Calculated properties

When decohesion at a (10-10) layer of vanadium atoms substituting for tantalum in TaN (#187) (WC-type structure, 2.95 V per nm² or 1 per 4 primitive surface cells, neutral cell, cleaved between planes 1.70 Å apart, N-terminated on one side and Ta-terminated on the other) is calculated with PBEsol on rescaled r2SCAN geometries (remark: not checked against measurements; may be of another magnetic state), the rigid ΔW_sep per V atom (doped minus pure crystal) is -0.44 eV, the maximum traction under rigid separation (estimated at the r2SCAN peak-traction opening) is 59.5 GPa and the relative shift of the maximum traction from the pure-crystal value, estimated at the opening of maximum traction in r2SCAN is -5.5 %.